Simulation summary

Within HSE06 on r2SCAN geometries, a Ga atom (neighbours O at 1.83, 1.86 and 1.87 Å; H at 1.55 Å; nearest metal Ga at 3.04 Å; 1.55 Å from the defect) at an O vacancy holding one H (charge -1; as H on metal; the missing O was bonded to 3 Ga; nearest metals Ga at 1.3 Å, Ga at 1.6 Å, Ga at 2.6 Å, Ga at 3.5 Å and Ga at 3.5 Å) in Ga₂O₃ with an amorphous structure (remark: such values missed their lab check; a learned potential made the glass; metals trap two of the electrons, and in HSE06 such forms are almost never as stable as charge +1) is found to have a C_Q (e²qQ/h) of ⁷¹Ga of 15.4 MHz and an EFG tensor asymmetry of 0.86.

A Ga atom (bonded to 4 O; 3.26 Å from the defect) at an O vacancy holding one H (charge -1; as H on metal; the missing O was bonded to 2 In and 1 Ga; nearest metals Ga at 1.6 Å, In at 2.3 Å, Ga at 3.3 Å, In at 3.6 Å and In at 3.7 Å) in InGaZnO₄ in a low-density amorphous state at 4.75 g/cm³ was studied in LAK on r2SCAN geometries (remark: such values missed their lab check; a learned potential made the glass; metals trap two of the electrons, and in HSE06 such forms are almost never as stable as charge +1), where its C_Q (e²qQ/h) of ⁷¹Ga equals 13.9 MHz.

A Ga atom (bonded to 6 O at 1.94 to 2.20 Å) in amorphous In-Ga-Zn oxide (In:Ga:Zn = 5:1:3) (defect-free, quenched sample 4) was studied in r2SCAN with semicore states (remark: such values missed their lab check; a learned potential made the glass), where its C_Q (e²qQ/h) of ⁷¹Ga equals 15.9 MHz.

A Ga atom (bonded to 4 O at 1.80 to 1.92 Å) in amorphous In-Ga-Zn oxide (In:Ga:Zn = 1:3:2) (defect-free, quenched sample 2) was studied in r2SCAN (remark: such values missed their lab check; a learned potential made the glass), where its C_Q (e²qQ/h) of ⁷¹Ga equals -19.6 MHz and its EFG tensor asymmetry equals 0.56.

A Ga atom (bonded to 5 O; 3.66 Å from the defect) at interstitial H (charge -1; as a hydroxyl; nearest metals Ga at 2.4 Å, Ga at 2.6 Å, Ga at 2.6 Å, Ga at 2.8 Å and Zn at 2.8 Å) in amorphous gallium zinc oxide with an atomic Ga:Zn ratio of 5:1 was studied in HSE06 on r2SCAN geometries (remark: such values missed their lab check; a learned potential made the glass; it may ionize in a larger cell; metals trap two of the electrons, and in HSE06 such forms are almost never as stable as charge +1; includes a lasting rearrangement of the glass), where its C_Q (e²qQ/h) of ⁷¹Ga equals 19.0 MHz.

A Ga atom (with a share of the trapped electrons; neighbours O at 1.89, 1.91 and 1.96 Å; nearest metal Zn at 2.38 Å; 5.68 Å from the defect) at interstitial H (charge -1; as a hydroxyl; nearest metals Zn at 2.4 Å, Ga at 2.5 Å, Zn at 2.5 Å, Zn at 2.5 Å and Ga at 3.0 Å) in amorphous gallium zinc oxide with an atomic Ga:Zn ratio of 1:2 was studied in r2SCAN (remark: such values missed their lab check; a learned potential made the glass; metals trap two of the electrons, and in HSE06 such forms are almost never as stable as charge +1), where its C_Q (e²qQ/h) of ⁷¹Ga equals -18.8 MHz and its EFG tensor asymmetry equals 0.42.

Within LAK on r2SCAN geometries, a Ga atom (bonded to 4 O; 3.90 Å from the defect) at an O vacancy (charge 0; the missing O was bonded to 1 In, 1 Ga and 2 Zn; nearest metals Zn at 1.5 Å, Ga at 1.7 Å, In at 1.9 Å, Zn at 2.6 Å and Zn at 3.6 Å) in amorphous oxide with a metal composition of In:Ga:Zn = 2:1:2 (remark: such values missed their lab check; a learned potential made the glass) is found to have a C_Q (e²qQ/h) of ⁷¹Ga of -7.0 MHz.

Within r2SCAN, a Ga atom (bonded to 4 O at 1.84 to 1.92 Å) in amorphous oxide with a metal composition of In:Ga:Zn = 2:3:1 (non-defective cell, melt-quench realization 1) (remark: such values missed their lab check; a learned potential made the glass) is found to have a C_Q (e²qQ/h) of ⁷¹Ga of -11.9 MHz and an EFG tensor asymmetry of 0.67.

Within LAK on r2SCAN geometries, a Ga atom (bonded to 4 O; 3.42 Å from the defect) at an O vacancy holding two H (charge +2; as one H on metal and a hydroxyl; the missing O was bonded to 2 In, 1 Ga and 1 Zn; nearest metals Zn at 2.0 Å, Ga at 2.1 Å, In at 2.5 Å, In at 2.9 Å and Ga at 3.2 Å) in amorphous oxide with a metal composition of In:Ga:Zn = 1:2:1 (remark: such values missed their lab check; a learned potential made the glass) is found to have a C_Q (e²qQ/h) of ⁷¹Ga of 8.7 MHz.

Within HSE06 on r2SCAN geometries, a Ga atom (bonded to 5 O; 2.64 Å from the defect) at interstitial H (charge +1; as a hydroxyl; nearest metals Ga at 2.3 Å, Ga at 2.6 Å, Ga at 2.6 Å, Ga at 2.7 Å and Ga at 2.9 Å) in amorphous indium gallium oxide with an atomic In:Ga ratio of 1:5 (remark: such values missed their lab check; a learned potential made the glass) is found to have a C_Q (e²qQ/h) of ⁷¹Ga of -16.7 MHz.

Within LAK on r2SCAN geometries, a Ga atom (bonded to 4 O at 1.82 to 2.01 Å) in amorphous oxide with a metal composition of In:Ga:Zn = 3:2:1 (non-defective cell, melt-quench realization 1) (remark: such values missed their lab check; a learned potential made the glass; the sign means little, as η is near 1) is found to have a C_Q (e²qQ/h) of ⁷¹Ga of 23.6 MHz.

Within r2SCAN, a Ga atom (bonded to 4 O; 2.86 Å from the defect) at an O vacancy holding one H (charge +1; as H on metal; the missing O was bonded to 1 In and 2 Ga; nearest metals Ga at 1.9 Å, In at 2.5 Å, Ga at 2.9 Å, Ga at 2.9 Å and Ga at 3.3 Å) in amorphous In-Ga-Zn oxide (In:Ga:Zn = 1:4:1) (remark: such values missed their lab check; a learned potential made the glass) is found to have a C_Q (e²qQ/h) of ⁷¹Ga of 56.1 MHz and an EFG tensor asymmetry of 0.27.

A Ga atom (bonded to 4 O; 3.45 Å from the defect) at interstitial H (charge -1; as H on metal; nearest metals In at 1.8 Å, In at 2.0 Å, Ga at 3.3 Å, Ga at 3.4 Å and Ga at 3.5 Å) in amorphous indium gallium oxide with an atomic In:Ga ratio of 3:1 was studied in r2SCAN (remark: such values missed their lab check; a learned potential made the glass; usually not the lowest form at this charge; includes a lasting rearrangement of the glass), where its C_Q (e²qQ/h) of ⁷¹Ga equals -18.8 MHz and its EFG tensor asymmetry equals 0.60.

A Ga atom (with a share of the trapped electrons; neighbours O at 1.86, 1.96, 2.01 and 2.14 Å; nearest metal In at 2.91 Å; 1.93 Å from the defect) at an O vacancy (charge 0; the missing O was bonded to 1 In and 3 Ga; nearest metals In at 1.8 Å, Ga at 1.9 Å, Ga at 2.3 Å, Ga at 2.3 Å and Ga at 3.2 Å) in amorphous indium gallium oxide with an atomic In:Ga ratio of 1:2 was studied in LAK on r2SCAN geometries (remark: such values missed their lab check; a learned potential made the glass), where its C_Q (e²qQ/h) of ⁷¹Ga equals -19.2 MHz and its EFG tensor asymmetry equals 0.63.

A Ga atom (bonded to 4 O and 1 H; to 4 O without the defect; 1.82 Å from the defect) at an O vacancy holding two H (charge 0; as two H on metals; the missing O was bonded to 2 Ga and 1 Zn; nearest metals Ga at 1.8 Å, Zn at 1.9 Å, Ga at 2.2 Å, Zn at 3.2 Å and Ga at 3.2 Å) in amorphous gallium zinc oxide with an atomic Ga:Zn ratio of 1:1 was studied in HSE06 on r2SCAN geometries (remark: such values missed their lab check; a learned potential made the glass), where its C_Q (e²qQ/h) of ⁷¹Ga equals -13.2 MHz.

Within LAK on r2SCAN geometries, a Ga atom (bonded to 4 O at 1.83 to 1.92 Å) in amorphous In-Ga-Zn oxide (In:Ga:Zn = 2:2:1) (defect-free, quenched sample 8) (remark: such values missed their lab check; a learned potential made the glass) is found to have a C_Q (e²qQ/h) of ⁷¹Ga of -14.6 MHz.

Within LAK on r2SCAN geometries, a Ga atom (bonded to 6 O; 3.90 Å from the defect) at an O vacancy holding two H (charge 0; as two H on metals; the missing O was bonded to 3 In and 1 Zn; nearest metals In at 2.1 Å, In at 2.1 Å, In at 2.1 Å, In at 3.3 Å and In at 3.8 Å) in amorphous oxide with a metal composition of In:Ga:Zn = 4:1:1 (remark: such values missed their lab check; a learned potential made the glass; includes a lasting rearrangement of the glass) is found to have a C_Q (e²qQ/h) of ⁷¹Ga of -22.7 MHz.

A Ga atom (bonded to 6 O; to 5 O without the defect; 2.50 Å from the defect) at interstitial H (charge +1; as a hydroxyl; nearest metals Ga at 2.5 Å, In at 2.5 Å, In at 2.6 Å, Ga at 2.7 Å and In at 2.8 Å) in amorphous In-Ga-Zn oxide (In:Ga:Zn = 4:2:3) was studied in LAK on r2SCAN geometries (remark: such values missed their lab check; a learned potential made the glass), where its C_Q (e²qQ/h) of ⁷¹Ga equals 13.2 MHz.

Within HSE06 on r2SCAN geometries, a Ga atom (bonded to 4 O; to 5 O without the defect; 2.78 Å from the defect) at interstitial H (charge -1; as a hydroxyl; nearest metals Ga at 2.4 Å, Zn at 2.7 Å, Ga at 2.8 Å, Zn at 2.8 Å and Zn at 3.0 Å) in amorphous oxide with a metal composition of In:Ga:Zn = 3:1:1 (remark: such values missed their lab check; a learned potential made the glass; it may ionize in a larger cell; metals trap two of the electrons, and in HSE06 such forms are almost never as stable as charge +1; includes a lasting rearrangement of the glass) is found to have a C_Q (e²qQ/h) of ⁷¹Ga of 23.1 MHz.

Within HSE06 on r2SCAN geometries, a Ga atom (bonded to 4 O at 1.80 to 1.89 Å) in amorphous oxide with a metal composition of In:Ga:Zn = 1:1:2 (non-defective cell, melt-quench realization 3) (remark: such values missed their lab check; a learned potential made the glass) is found to have a C_Q (e²qQ/h) of ⁷¹Ga of 17.1 MHz.